According to scalar-relativistic ωB97M-V, an isolated pair of neutral Kr and Pd atoms (lowest electronic state found, spin-unrestricted) (remark: unlike r2SCAN's) has a N_α − N_β at R = 0.4 Å of 2.

According to scalar-relativistic MP2, the H–Sc pair (neutral atoms, isolated) (lowest unrestricted SCF solution located) (remark: unlike r2SCAN's) has a N_α − N_β at R = 0.3 Å of 0.00, a N_α − N_β at R = 0.35 Å of 0.00 and a N_α − N_β at R = 1.4 Å of 0.00.

At the scalar-relativistic MP2 level, an isolated pair of neutral Xe and Hf atoms (lowest electronic state found, spin-unrestricted) (remark: unlike r2SCAN's) shows a N_α − N_β at R = 0.45 Å of 4, a N_α − N_β at R = 1.3 Å of 0.00, a N_α − N_β at R = 1.4 Å of 2, a N_α − N_β at R = 1.5 Å of 2 and a N_α − N_β at R = 1.6 Å of 2.

According to scalar-relativistic CCSD(T), the Ga–Xe pair (neutral atoms, isolated) (lowest unrestricted SCF solution located) (remark: unlike r2SCAN's) has a N_α − N_β at R = 0.7 Å of 1.

At the scalar-relativistic r2SCAN level, an isolated pair of neutral Mg and Au atoms (lowest electronic state found, spin-unrestricted) shows a N_α − N_β at R = 0.6 Å of 3, a N_α − N_β at R = 0.7 Å of 3, a N_α − N_β at R = 0.8 Å of 3, a N_α − N_β at R = 0.9 Å of 3, a N_α − N_β at R = 1 Å of 3 and a N_α − N_β at R = 1.1 Å of 3.

According to scalar-relativistic ωB97M-V, the I–Bi pair (neutral atoms, isolated) (lowest unrestricted SCF solution located) (remark: unlike r2SCAN's) has a N_α − N_β at R = 0.6 Å of 2, a N_α − N_β at R = 0.7 Å of 6 and a N_α − N_β at R = 0.9 Å of 0.00.

At the scalar-relativistic r2SCAN level, the Al–Cl pair (neutral atoms, isolated) (lowest unrestricted SCF solution located) shows a N_α − N_β at R = 0.125 Å of 0.00, a N_α − N_β at R = 0.15 Å of 0.00, a N_α − N_β at R = 0.2 Å of 0.00, a N_α − N_β at R = 0.25 Å of 0.00, a N_α − N_β at R = 0.3 Å of 2 and a N_α − N_β at R = 0.35 Å of 2.

At the scalar-relativistic ωB97M-V level, the Na–Cr pair (neutral atoms, isolated) (lowest unrestricted SCF solution located) (remark: unlike r2SCAN's) shows a N_α − N_β at R = 0.5 Å of 1, a N_α − N_β at R = 0.6 Å of 1 and a N_α − N_β at R = 0.7 Å of 1.

At the scalar-relativistic CCSD(T) level, an isolated pair of neutral Kr and Bi atoms (lowest electronic state found, spin-unrestricted) (remark: unlike r2SCAN's) shows a N_α − N_β at R = 0.45 Å of 3 and a N_α − N_β at R = 0.6 Å of 3.

At the scalar-relativistic r2SCAN level, an isolated pair of neutral H and Rh atoms (lowest electronic state found, spin-unrestricted) shows a N_α − N_β at R = 0.25 Å of 0.00, a N_α − N_β at R = 0.3 Å of 2, a N_α − N_β at R = 0.35 Å of 2, a N_α − N_β at R = 0.4 Å of 2, a N_α − N_β at R = 0.45 Å of 2 and a N_α − N_β at R = 0.5 Å of 2.

According to scalar-relativistic CCSD(T), an isolated pair of neutral Br and In atoms (lowest electronic state found, spin-unrestricted) (remark: unlike r2SCAN's) has a N_α − N_β at R = 0.6 Å of 0.00.

At the scalar-relativistic MP2 level, the Al–Pt pair (neutral atoms, isolated) (lowest unrestricted SCF solution located) (remark: unlike r2SCAN's) shows a N_α − N_β at R = 1 Å of 1.